Simulation summary

With r²SCAN-L, we obtain for Mg₂CdHgZn₂Te₆ in No. 3 ((001) plane strained biaxially by -2.4%) a calculated band gap of 0.73 eV.
With r2SCAN, we obtain for SnGeSi in No. 12 ((100) plane strained biaxially by -2.4%) an energy relative to the unstrained cell of 14.08 meV/atom and a mean in-plane stress, positive in tension of -3.757 GPa.
Calculations on TaNi₆Sn in No. 123 ((110) plane strained biaxially by -1%) with PET-OMat-S (machine-learned potential) yield an energy relative to the unstrained cell of 2.615 meV/atom and a mean in-plane stress, positive in tension of -3.335 GPa.
Calculations on LaYPd₂ in No. 38 with WC yield a density of states within about 0.2 eV of the Fermi level of 0.676 states/eV per atom and a mean Fermi velocity of 4.397 10⁵ m/s.
With LAK, we obtain for WMoSiGe3 in Cm a density of states within about 0.2 eV of the Fermi level of 0.096 states/eV per atom.
With PBEsol, we obtain for MgScIrPt in No. 216 a Poisson's ratio (Hill average) of 0.401.
With LDA, we obtain for Sr₄CdPbP₂As₂ in No. 6 a volume of 27.5 Å³/atom.
With rev-vdW-DF2, we obtain for Ca2IrAgN in P4/mmm a calculated band gap of 0.00 eV.